{"formula": "PdCoTi4", "sg": "P4/mmm, #123", "xc": "DFT-r2SCAN", "lattice constant a [Å]": 3.036, "lattice constant c [Å]": 9.876}
{"formula": "Ga4V2Ca", "sg": "I4/mmm, #139", "xc": "rMS-RPBEl", "remark": "doubtful: it includes the strain energy of another functional's geometry", "energy of formation [eV per atom]": -0.32}
{"formula": "LaMg8", "sg": "I4/mmm, #139", "xc": "DFT-HSE06", "calculated band gap [eV]": 0.00}
{"formula": "AlGa3N2As2(010) surface", "sg": "Cm, #8", "case": "3.5 Å film", "xc": "DFT-HSE06", "ionization potential [eV]": 5.92}
{"formula": "Cd2SeTe", "sg": "Pmm2, #25", "case": "neutral vacant cadmium site (site 1 of 6), 24-atom cell", "xc": "DFT (LDA)", "remark": "doubtful", "net spin moment of the cell [μB]": 0.306, "largest spin moment on one atom [μB]": 0.058}
{"formula": "NbTiCN", "sg": "P-6m2, #187", "xc": "PET-MAD-S 1.6 (machine-learned potential)", "energy of formation [eV per atom]": -1.17}
{"formula": "Rh3Cr(100) surface", "sg": "I4/mmm, #139", "case": "3.7 Å film", "xc": "TASK", "remark": "doubtful", "net moment [μB per atom]": 0.15}
{"formula": "GaMg3(0001) surface", "sg": "R-3m, #166", "case": "9.9 Å film", "xc": "PET-OMAD-S (machine-learned potential)", "surface energy [J/m²]": 0.56}
{"formula": "SrB2F8", "sg": "C2/m", "case": "Si substituting for B, 1 in 8", "xc": "DFT-HSE06", "calculated widest gap near the Fermi level [eV]": 5.625, "calculated gap between filled and empty levels [eV]": 3.186, "net spin moment of the cell [μB]": 1, "largest spin moment on one atom [μB]": 0.159}
{"formula": "Ga6Al2P3As5", "sg": "Pm", "case": "neutral Ga-on-Al antisite (site 1 of 2), 32-atom cell, from the pure elements", "xc": "DFT-HSE06", "remark": "doubtful: it includes the strain energy of another functional's geometry", "defect formation energy [eV]": 0.35}
{"formula": "HfPtGe", "sg": "Pnma", "case": "(001) surface, 19.1 Å film", "xc": "mBEEF", "remark": "doubtful: it includes the strain energy of another functional's geometry", "surface energy [J/m²]": 2.17}
{"formula": "InSiTe3", "sg": "P-31m, #162", "case": "silicon-site bismuth, 25% Bi", "xc": "rVV10", "remark": "doubtful: the moment doesn't fit the electron count, so bands are partly filled on this k-mesh", "net spin moment of the cell [μB]": 0.860, "largest spin moment on one atom [μB]": 0.195}